Computed values

## surface-bound cyclohexa-1,3-diene on the (211) facet of Rh, chd: 1,3-cyclohexadiene
RPBE//rev-vdW-DF2 results
remark: the same calculation in rev-vdW-DF2 missed its lab check
chemisorption or physisorption energy (negative if bound): -1.52 eV
formation energy relative to CH4(g) and H2(g): 5.74 eV

## In single atom + V_Se(top) in free-standing 1T-HfSe2 monolayer, landing site when arriving from above
r²SCAN+rVV10 results
remark: this method missed its lab check
height above the mid-plane of the sheet: 2.40 Å

## isolated slab with 6 metal-atom layers built from bulk non-polar Pbcn ZrO2 in the (100) orientation, clean slab, indexed to a 5.0 × 5.6 × 5.2 Å bulk cell
r²SCAN+rVV10 results
remark: not checked against measurements; the Pbcn crystal isn't quite a minimum; it may have no barrier to the lower form; only metastable
average bond length d_avg of O coordinated to 2 metal atoms at the surface with higher E_vac: 2.08 Å
mean QTAIM charge of O coordinated by 2 cations at the surface with the higher vacuum level: -1.28 e
average bond length d_avg of O coordinated to 3 metal atoms at the surface with higher E_vac: 2.10 Å
mean QTAIM charge of O coordinated by 3 cations at the surface with the higher vacuum level: -1.33 e

## ZnO in P63mc, slip by 1/3[-12-10] on (10-10), between atomic planes 1.87 Å apart
PBEsol on r²SCAN geometries results
remark: not checked against measurements
unstable stacking fault energy γ_usf with relaxation only normal to the slip plane: 1095 mJ/m²

## NiAl in Pm-3m, #221, surface step running in the [011] direction on the (100) facet with aluminum termination, unreconstructed, one layer high, from the vicinal (2 -1 1) surface with terraces 4.0 Å wide, second lowest-energy edge termination in PBEsol at midway chemical potentials, whose least coordinated atom is Ni with 8 neighbours, with 1 fewer Al atom per period than the crystal and its terraces would have
LDA on rescaled PBEsol geometries results
remark: such dipoles came out smaller than the few measured ones
step-induced dipole moment μ per edge repeat (μ > 0 lowers the work function): -0.243 D

## the reaction HCHO* → CH2* + O* on Ni(111)
harmonic transition-state theory on rev-vdW-DF2 results
remark: this method missed its lab check on barriers
log10 of the forward rate constant in s⁻¹ at 200 °C: 5.0
log10 of the forward rate constant in s⁻¹ at 300 °C: 6.4
log10 of the forward rate constant in s⁻¹ at 400 °C: 7.4
300 °C reverse rate constant per site at unit coverages, log10(k/s⁻¹): 1.1
base-10 logarithm of the reactive sticking coefficient at 300 °C: -2.4

## AlMe2Cl adsorbed on β-Si3N4(0001) with 6.0 Cl and 6.0 NH per nm², associative (non-dissociative) adsorption at 0.67 nm⁻²
r²SCAN+rVV10 results
remark: not checked against measurements; counts from the monomer, though the vapour can be largely dimers; at best metastable, as a reacted form is lower in r2SCAN+rVV10
E_slab+ads − E_slab − E_ads,free: -0.43 eV

## low-density amorphous InGaZnO4 (4.75 g/cm³), Ga atom (bonded to 4 O at 1.81 to 1.92 Å), defect-free quenched configuration #7
LAK on r²SCAN geometries results
remark: such values missed their lab check; a learned potential made the glass
⁷¹Ga NMR quadrupolar coupling parameter C_Q: -20.1 MHz

## bare Pnma-NiSi(010) (b < a, c), reaction SiMe3(NMe2) → SiMe3* + NMe2* (SiMe3(NMe2) = (dimethylamino)trimethylsilane), 1.13 nm² supercell, gas pressure 10 Pa
transition-state theory on optB88-vdW//r²SCAN+rVV10 results
remark: r2SCAN+rVV10 missed its lab check on sticking probabilities; the slab has a lower form
log10 of the first-order rate constant for reaction of the adsorbed species, in s⁻¹, at 250 °C: 2.1

## CoSi2 in Fm-3m, fluorite-type structure, in uniaxial strain normal to (100), lateral lattice held
RPBE results
true stress in tension at 18% strain: 22.7 GPa
true stress in tension at 21% strain: 24.6 GPa
true stress in tension at 24% strain: 26.0 GPa

## the gas-phase dissociative ionization e⁻ + IrO2H2 → Ir(O)H2 + O⁺ + 2 e⁻
ωB97M-V//ωB97X-D3(BJ) results
remark: not checked against measurements
thermochemical threshold at 0 K: 18.34 eV

## a single Mo adatom on one layer of pseudomorphic Nb on Ta(110)
transition-state theory on r²SCAN+rVV10 results
remark: not checked against measurements; the added element's arrangement is assumed
k_hop per path along the easiest direction (T = 25 °C): 140000 s⁻¹
k_hop per path along the easiest direction (T = 100 °C): 3.7e+06 s⁻¹
k_hop per path along the easiest direction (T = 250 °C): 1.6e+08 s⁻¹
k_hop per path along the easiest direction (T = 400 °C): 1.3e+09 s⁻¹